Calculated properties

With PBE, we obtain for YRu2Si2 (I4/mmm) a net spin moment of 0.00 μB/atom.